Computed values

alpha-Si₃N₄, As in an interstitial position (Asᵢ)
functional: HSE06 hybrid DFT
remark: a lower state may be missing; the host's gap may be too narrow; this method missed its lab check
(+3/+2) thermodynamic transition level above the valence band edge: 0.71 eV
(+3/+2) thermodynamic transition level below the conduction band edge: 5.42 eV
(+2/+1) thermodynamic transition level above the valence band edge: 1.99 eV
(+2/+1) thermodynamic transition level below the conduction band edge: 4.14 eV
(+1/0) thermodynamic transition level above the valence band edge: 2.71 eV
(+1/0) thermodynamic transition level below the conduction band edge: 3.42 eV

intermediate in the aqueous cleavage of the Ge-H bond of Ge(SiH3)2F-H (a cluster model of SiGe) by OH⁻, 3 further explicit waters, etchant at 1 mol/L, associative path; at this point: adduct
functional: ωB97M-V/SMD//B3LYP-D4
Ge(central)–H(leaving) Wiberg index: 0.94
IAO partial charge of the central Ge: 0.50 e
leaving H atom charge (IAO): -0.09 e
Ge-O WBO (newly formed bond): 0.58

a-Si:H (10% H, H₁₂Si₁₀₈ cell), reaction Si-Si + NH3 → Si-NH2 + H-Si of one molecule with one Si-Si bond, at a 2.33 Å bond chosen as representative, where the Si under attack is bound to 4 Si and the departing Si to 4 Si, the latter's back bonds at 98°, 99° and 102° to the bond
functional: r²SCAN+rVV10
remark: not checked against measurements; a learned potential made the glass; some cells of the glass have a lower form
initial-state energy (molecule next to the bond) referenced to the free gas and the bare glass: -0.13 eV

a-InGaZnO (In:Ga:Zn = 2:3:1), Ga atom (bonded to 5 O; 2.46 Å from the defect) at interstitial H (charge -1; as a hydroxyl; nearest metals Ga at 2.3 Å, Ga at 2.4 Å, Ga at 2.5 Å, In at 2.5 Å and In at 2.8 Å)
functional: r2SCAN meta-GGA
remark: such values missed their lab check; a learned potential made the glass; it may ionize in a larger cell; metals trap two of the electrons, and in HSE06 such forms are almost never as stable as charge +1
C_Q (e²qQ/h) of ⁷¹Ga: 17.7 MHz
η (EFG): 0.87

amorphous Na2Si2O5, reaction Si-O + H2O → Si-OH + H-O of one molecule with one Si-O bond, mean over 3 typical bonds
functional: r²SCAN+rVV10
remark: this method missed its lab check on reaction energies; a learned potential made the glass; the search is unsure in glasses with a metal; at some sites the attacked bond doesn't fully break; at some sites it includes a lasting rearrangement of the glass
product-state energy with the free molecule plus empty glass as the zero of energy (negative = more stable): -0.02 eV

equilibrium [TiF₃(H₂O)₃](aq) + F⁻(aq) ⇌ [TiF₄(H₂O)₂]⁻(aq) + H₂O
functional: ωB97M-V/C-PCM//B3LYP-D4 with no outer waters
remark: the same calculation in ωB97M-V/SMD missed its lab check
log stability constant (log₁₀ K) at 25 °C: 14.8

cubic BP, Sb replacing B (Sb_B), charge state +1, 1 unpaired electron
functional: r2SCAN meta-GGA
Sb off-centering distance d_off: 0.03 angstrom

amorphous HfO₂ with 6.7 OH groups/nm², surface O atom (bonded to O and 3 Hf; 4.6 Å below the adsorbate-free surface's top heavy atom; one of 2 alike) beside reacted ClF3 (split into ClF (with no bond to the surface) and 2 × F (on Hf)), adsorption density 0.84 nm⁻²
functional: r²SCAN on r²SCAN+rVV10 geometries
remark: one small patch, and a learned potential made the glass; other products may be lower; less sure, as electrons probably drifted into a level that the hole pulls down
QTAIM charge of O in the presence of the core hole, including the hole's charge: -0.41 e

NiAl in Pm3̄m, N in an interstitial position (Nᵢ), a further low-energy site, N surrounded by 2 Al and 4 Ni, offset 1.43 Å from the closest undisplaced Al position
functional: r2SCAN meta-GGA
remark: rough, from a coarse k-mesh
relaxation volume: 9.5 Å3

hydroxylated m-ZrO₂(1̄11) slab carrying 4.5 bridging OH per nm², reaction O-H* + Ru(EtCp)2 → O-Ru(EtCp)* + EtCpH (Ru(EtCp)2 = bis(ethylcyclopentadienyl)ruthenium) at a full inhibitor layer of bis(dimethylamino)dimethylsilane (bound by SiMe2(NMe2)2 + H* → SiC4H12N* + C2H7N; 2.3 per nm²), less one molecule per cell,, 1.33 nm² surface unit cell, gas-phase pressure of 10 Pa
functional: transition-state theory on ωB97M-V//r²SCAN+rVV10
remark: not checked against measurements; with estimated vibrations
Arrhenius activation energy of the reaction from the adsorbed state at 250 °C: 3.03 eV
lg(k/s⁻¹) for the reaction starting from the adsorbed state, 250 °C: -16.7
log10 of the rate constant of the reverse reaction in s⁻¹ at 250 °C: 5.1
log10 of the reactive sticking coefficient at 250 °C: -23.1

the reaction acac* + CH3CH2OH* → Hacac* + CH3CH2O* on Ir(111), Hacac: acetylacetone (enol), acac: acetylacetonate
functional: RPBE//rev-vdW-DF2
remark: not checked against measurements
reaction energy at infinite separation of the adsorbed species: 0.44 eV

reaction Ti(N(CH3)2)2* → Ti(N(CH3)2)* + N(CH3)2* on N/Ti-terminated TiN(100)
functional: harmonic transition-state theory on rev-vdW-DF2
remark: this method missed its lab check on barriers
log10 k_fwd (s⁻¹) at 200 °C: -9.1
log10 k_fwd (s⁻¹) at 300 °C: -5.3
log10 k_fwd (s⁻¹) at 400 °C: -2.7
log10 kb (s⁻¹ per site, unit coverages) at 300 °C: 8.6